First-principles data

| Crystal | System | Theory | Remark | Result |
|---|---|---|---|---|
| amorphous Ga2O3 (a-Ga2O3) | O atom (neighbours Ga at 1.85 Å (which has 4 O), Ga at 1.88 Å (4 O), Ga at 1.92 Å (5 O)), undefected host, quenched structure no. 8, broadening width 1 eV, energies corrected to reproduce the experimental peak in ZnO | r2SCAN with a full core hole | not checked against measurements; a learned potential made the glass | peak cross-section of the O K-edge absorption (1st of 4 peaks) 1.09 Mb; peak cross-section of the O K-edge absorption (2nd of 4 peaks) 1.10 Mb; peak cross-section of the O K-edge absorption (3rd of 4 peaks) 1.09 Mb; peak cross-section of the O K-edge absorption (4th of 4 peaks) 0.32 Mb |
| (111)-oriented aluminum with 3.6 × 10¹⁴ fluorine atoms/cm² added to its bare surface | recoil ejection of AlF from the surface, collective outward surface-normal recoil of 5.645 eV on AlF, 3 Al-Al and 2 Al-F substrate bonds, Al 1.57 Å below the highest atom, 0.83 nm² cell, 0 K, one trajectory | r2SCAN molecular dynamics | - | magnetic moment within the AlF's atomic spheres (at 223.54 fs) 0.00 μB |